DFT results

Compound & Case & Method & Remark & Result \\
\hline
Mn-doped Ge (Fd-3m, 6.8×10²⁰ cm⁻³, 1.56 at.% substitutional Mn) & periodically doped with neutral impurities, r2SCAN cell parameters from before doping, excluding SOC, CB edge read at the L point & HSE06 on r²SCAN geometries & not checked against measurements; its carriers are neither clearly free nor bound; the valence band edge is ill-defined & calculated mean energy of the in-gap dopant band (majority spin, VBM = 0) 0.28 eV; calculated offset from the valence band maximum to the bottom of the majority-spin in-gap dopant band 0.04 eV; calculated highest energy of the dopant-induced gap band in the majority spin channel with respect to the VBM 0.54 eV; occupied fraction of the impurity-derived majority-spin gap states 0.0 %; degree of localisation on Mn of the majority-spin impurity band in the gap 12 %; fraction of the majority-spin in-gap impurity band localized on the nearest neighbors of Mn 25 % \\
γ-InSe (R3m) doped with Ge on 3.12% of the In sites (5.3×10²⁰ cm⁻³) & bulk vdW solid, neutral dopant array, site coordinated by 3 Se plus 1 In in the upper half of the layer (z), undoped-host lattice parameters from r2SCAN+rVV10, site point group 3m, SOC off & LAK on r²SCAN+rVV10 geometries & not checked against measurements; another form is close in energy, and other methods may prefer it & calculated mean energy of the in-gap dopant band (majority spin, VBM = 0) 0.87 eV; calculated offset from the valence band maximum to the bottom of the majority-spin in-gap dopant band 0.71 eV; calculated highest energy of the dopant-induced gap band in the majority spin channel with respect to the VBM 0.92 eV; occupied fraction of the impurity-derived majority-spin gap states 100 %; degree of localisation on Ge of the majority-spin impurity band in the gap 22 %; fraction of the majority-spin in-gap impurity band localized on the nearest neighbors of Ge 49 % \\
S-doped AlN (P63mc, 2.78% of N sites substituted, 1.3×10²¹ cm⁻³) & neutral-dopant supercell, cell held at the pristine r2SCAN lattice, mirror-only site symmetry, spin-orbit coupling omitted & HSE06 on r²SCAN geometries & not checked against measurements & calculated mean energy of the in-gap dopant band (majority spin, VBM = 0) 4.25 eV; calculated offset from the valence band maximum to the bottom of the majority-spin in-gap dopant band 4.09 eV; calculated highest energy of the dopant-induced gap band in the majority spin channel with respect to the VBM 4.31 eV; occupied fraction of the impurity-derived majority-spin gap states 100 %; degree of localisation on S of the majority-spin impurity band in the gap 0.0 %; fraction of the majority-spin in-gap impurity band localized on the nearest neighbors of S 21 % \\
Fe-doped 2H-MoSe$_{2}$ (P63/mmc) with 4.17% of Mo sites substituted (6.7×10²⁰ cm⁻³) & bulk, supercell with neutral dopants, fixed undoped r2SCAN+rVV10 lattice, Wyckoff site symmetry mm2, spin-orbit coupling omitted & LAK on r²SCAN+rVV10 geometries & not checked against measurements; another form is close in energy, and other methods may prefer it & calculated mean energy of the in-gap dopant band (majority spin, VBM = 0) 0.64 eV; calculated offset from the valence band maximum to the bottom of the majority-spin in-gap dopant band 0.46 eV; calculated highest energy of the dopant-induced gap band in the majority spin channel with respect to the VBM 0.81 eV; occupied fraction of the impurity-derived majority-spin gap states 0.0 %; degree of localisation on Fe of the majority-spin impurity band in the gap 26 %; fraction of the majority-spin in-gap impurity band localized on the nearest neighbors of Fe 36 % \\
Mn-doped ZnO (P63mc, 2.78% of Zn sites substituted, 1.2×10²¹ cm⁻³) & periodically repeated neutral dopants, lattice constants fixed at the undoped r2SCAN values, no SOC & TASK on r²SCAN geometries & not checked against measurements; the valence band edge is ill-defined & calculated mean energy of the in-gap dopant band (majority spin, VBM = 0) 0.59 eV; calculated offset from the valence band maximum to the bottom of the majority-spin in-gap dopant band 0.49 eV; calculated highest energy of the dopant-induced gap band in the majority spin channel with respect to the VBM 0.69 eV; occupied fraction of the impurity-derived majority-spin gap states 100 %; degree of localisation on Mn of the majority-spin impurity band in the gap 60 %; fraction of the majority-spin in-gap impurity band localized on the nearest neighbors of Mn 26 % \\
α-Ga$_{2}$O$_{3}$:W (R-3c) with W_Ga on 6.25% of Ga sites, 2.6×10²¹ cm⁻³ & periodically repeated neutral dopants, lattice constants fixed at the undoped r2SCAN values, no SOC & DFT (r2SCAN) & not checked against measurements & calculated mean energy of the in-gap dopant band (majority spin, VBM = 0) 3.61 eV; calculated offset from the valence band maximum to the bottom of the majority-spin in-gap dopant band 3.54 eV; calculated highest energy of the dopant-induced gap band in the majority spin channel with respect to the VBM 3.73 eV; occupied fraction of the impurity-derived majority-spin gap states 100 %; degree of localisation on W of the majority-spin impurity band in the gap 78 %; fraction of the majority-spin in-gap impurity band localized on the nearest neighbors of W 12 % \\
AlP (F-43m) with Si on 1.56% of the P sites (3.8×10²⁰ cm⁻³) & periodic array of neutral dopants, at the undoped r2SCAN lattice, site symmetry -43m, no spin-orbit coupling & LAK on r²SCAN geometries & not checked against measurements; another form is close in energy, and other methods may prefer it; its carriers are neither clearly free nor bound; the valence band edge is ill-defined & calculated mean energy of the in-gap dopant band (majority spin, VBM = 0) 0.09 eV; calculated offset from the valence band maximum to the bottom of the majority-spin in-gap dopant band -0.03 eV; calculated highest energy of the dopant-induced gap band in the majority spin channel with respect to the VBM 0.18 eV; occupied fraction of the impurity-derived majority-spin gap states 100 %; degree of localisation on Si of the majority-spin impurity band in the gap 17 %; fraction of the majority-spin in-gap impurity band localized on the nearest neighbors of Si 12 % \\
P-4m2 InAlP$_{2}$ with 3.4×10²⁰ Sn atoms/cm³ occupying 3.12% of the Al positions & long-range-ordered alloy, regularly spaced neutral dopants, constrained to the pristine r2SCAN cell, no SO coupling & LAK on r²SCAN geometries & not checked against measurements & calculated mean energy of the in-gap dopant band (majority spin, VBM = 0) 2.05 eV; calculated offset from the valence band maximum to the bottom of the majority-spin in-gap dopant band 1.85 eV; calculated highest energy of the dopant-induced gap band in the majority spin channel with respect to the VBM 2.12 eV; occupied fraction of the impurity-derived majority-spin gap states 99 %; degree of localisation on Sn of the majority-spin impurity band in the gap 30 %; fraction of the majority-spin in-gap impurity band localized on the nearest neighbors of Sn 47 % \\
P-4m2 Si$_{3}$Ge with 7.5×10²⁰ Mn atoms/cm³ occupying 6.25% of the Ge positions & long-range-ordered alloy, regularly spaced neutral dopants, constrained to the pristine r2SCAN cell, no SO coupling & LAK on r²SCAN geometries & not checked against measurements; the valence band edge is ill-defined & calculated mean energy of the in-gap dopant band (majority spin, VBM = 0) 0.54 eV; calculated offset from the valence band maximum to the bottom of the majority-spin in-gap dopant band 0.35 eV; calculated highest energy of the dopant-induced gap band in the majority spin channel with respect to the VBM 0.81 eV; occupied fraction of the impurity-derived majority-spin gap states 0.0 %; degree of localisation on Mn of the majority-spin impurity band in the gap 29 %; fraction of the majority-spin in-gap impurity band localized on the nearest neighbors of Mn 26 % \\
Pb-doped InGaZnO$_{4}$ (R3m, 6.25% of In sites, 7.7×10²⁰ cm⁻³) & Ga and Zn on separate crystal planes, periodically arranged neutral dopants, cell fixed to the undoped r2SCAN one, spin-orbit interaction omitted & LAK on r²SCAN geometries & not checked against measurements; its carriers are neither clearly free nor bound & calculated mean energy of the in-gap dopant band (majority spin, VBM = 0) 1.40 eV; calculated offset from the valence band maximum to the bottom of the majority-spin in-gap dopant band 1.18 eV; calculated highest energy of the dopant-induced gap band in the majority spin channel with respect to the VBM 1.45 eV; occupied fraction of the impurity-derived majority-spin gap states 100 %; degree of localisation on Pb of the majority-spin impurity band in the gap 34 %; fraction of the majority-spin in-gap impurity band localized on the nearest neighbors of Pb 51 % \\
α-Ga2O3 (R-3c) with Ce on 6.25% of the Ga sites (2.6×10²¹ cm⁻³) & periodic array of neutral dopants, at the undoped r2SCAN lattice, no spin-orbit coupling & DFT (r2SCAN) & not checked against measurements; dopant states pin the Fermi level, so the carrier count is an estimate & calculated mean energy of the in-gap dopant band (majority spin, VBM = 0) 0.23 eV; calculated offset from the valence band maximum to the bottom of the majority-spin in-gap dopant band 0.05 eV; calculated highest energy of the dopant-induced gap band in the majority spin channel with respect to the VBM 0.34 eV; occupied fraction of the impurity-derived majority-spin gap states 100 %; degree of localisation on Ce of the majority-spin impurity band in the gap 7 %; fraction of the majority-spin in-gap impurity band localized on the nearest neighbors of Ce 45 % \\
heavily doped SiGe (F-43m) with 1.56% substitution of Si by Mg ([Mg] = 3.7×10²⁰ cm⁻³) & long-range-ordered alloy, regularly spaced neutral dopants, constrained to the pristine r2SCAN cell, no SO coupling & DFT (r2SCAN) & not checked against measurements; its carriers are neither clearly free nor bound; the valence band edge is ill-defined & calculated mean energy of the in-gap dopant band (majority spin, VBM = 0) 0.06 eV; calculated offset from the valence band maximum to the bottom of the majority-spin in-gap dopant band -0.03 eV; calculated highest energy of the dopant-induced gap band in the majority spin channel with respect to the VBM 0.20 eV; occupied fraction of the impurity-derived majority-spin gap states 38 %; degree of localisation on Mg of the majority-spin impurity band in the gap 3 %; fraction of the majority-spin in-gap impurity band localized on the nearest neighbors of Mg 28 % \\